compound	space group	case	functional	surface energy [J/m2]
CdSnZn₂Te₄	#12	(100) surface plane, 20.5 Å thick	DFT-r2SCAN	0.2
Zr2AuAg	I4/mmm	(100) surface, 10.6 Å film	DFT-PBEsol	1.6
MgBeSe₂	#8	(010) surface plane, 7.7 Å thick	DFT-HSE06	0.4
NiSiP₂	#156	(11-20) surface plane, 8.6 Å thick	DFT-r2SCAN	1.0